Calculated properties

Ga₂Cu₂SeTe₃ in Cm was studied in PBEsol+D3(BJ) (remark: doubtful: it includes the strain energy of another functional's geometry), where its ΔHf equals -0.18 eV atom⁻¹.
Within SevenNet-0+D3(BJ) (machine-learned potential), Al₂InB₂As₅ in Cm is found to have a ΔHf of -0.07 eV atom⁻¹.
Sn₃In in I4/mmm was studied in r2SCAN meta-GGA (remark: doubtful: it relaxed to a cell whose proportions differ from the given one's by over 8%), where its ΔHf equals 0.18 eV atom⁻¹.
Within HSE06 hybrid DFT, V₂Ti₂ZrN₅ in I4/mmm (remark: doubtful: it includes the strain energy of another functional's geometry) is found to have a ΔHf of -1.45 eV atom⁻¹.
Within SevenNet-l3i5 (machine-learned potential), Al₃Cu₇ in C2/m is found to have a ΔHf of -0.22 eV atom⁻¹.
ordered PbS₀.₆Te₀.₄ in R3̄m was studied in HSE06 hybrid DFT (remark: doubtful: it includes the strain energy of another functional's geometry), where its ΔHf equals -0.51 eV atom⁻¹.
Within r2SCAN meta-GGA, Sc₃AsSe in P2₁/m is found to have a ΔHf of -1.36 eV atom⁻¹.
BiCa₂Sb in R3m was studied in r2SCAN meta-GGA, where its ΔHf equals -0.95 eV atom⁻¹.
foordite SnNb₂O₆ was studied in MACE-MPA-0 (machine-learned potential), where its ΔHf equals -2.47 eV atom⁻¹.
Within vdW-DF-cx, orthorhombic NiGe (remark: doubtful: it includes the strain energy of another functional's geometry) is found to have a ΔHf of -0.27 eV atom⁻¹.
Li₄RbK₃Te₄ in I4mm was studied in HSE06 hybrid DFT, where its ΔHf equals -1.20 eV atom⁻¹.
Ti₃Si₂Ge₄ in C2 was studied in r2SCAN-L (remark: doubtful: it includes the strain energy of another functional's geometry), where its ΔHf equals -0.33 eV atom⁻¹.